With r2SCAN meta-GGA, we obtain for CaY3Ag2 [Pmc21] a real part of the dielectric function at 633 nm of -3.6 and an imaginary dielectric function ε2(633 nm) of 14. With r2SCAN meta-GGA, we obtain for Pt2Cu9Au [P4/mmm] a real part of the dielectric function at 633 nm of -13 and an imaginary dielectric function ε2(633 nm) of 17. With r2SCAN meta-GGA, we obtain for Pd2Pt6Zn [P42/mnm] a real part of the dielectric function at 633 nm of -20 and an imaginary dielectric function ε2(633 nm) of 20. Calculations on Cu2Au2In [C2/m] with r2SCAN meta-GGA yield a real part of the dielectric function at 633 nm of -11 and an imaginary dielectric function ε2(633 nm) of 8.8. Calculations on ScPdAs [P63mc] with r2SCAN meta-GGA yield a real part of the dielectric function at 633 nm of 15 and an imaginary dielectric function ε2(633 nm) of 16. With r2SCAN meta-GGA, we obtain for D8₈ Mn5Si3 a real part of the dielectric function at 633 nm of 1.5 and an imaginary dielectric function ε2(633 nm) of 21. With r2SCAN meta-GGA, we obtain for PrPd3S4 [Pm-3n] a real part of the dielectric function at 633 nm of 7.4 and an imaginary dielectric function ε2(633 nm) of 15. Calculations on ScPd8Ag2 [C2/m] with r2SCAN meta-GGA yield a real part of the dielectric function at 633 nm of -5.6 and an imaginary dielectric function ε2(633 nm) of 24.